{"formula": "Sn2SiC", "sg": "P3m1", "case": "+2% uniaxial strain along [0001]", "xc": "DFT (PBEsol)", "density of electronic states g(E) within roughly 0.2 eV on either side of the Fermi level [states/eV per atom]": 0.212, "average Fermi velocity [10⁵ m/s]": 4.295, "energy difference ΔE with respect to the unstrained lattice [meV per atom]": 4.078, "stress along the uniaxial loading direction (positive for tension) [GPa]": 3.005}
{"formula": "Ru5Al3", "sg": "P-6m2", "xc": "DFT-LDA", "density of electronic states g(E) within roughly 0.2 eV on either side of the Fermi level [states/eV per atom]": 0.704}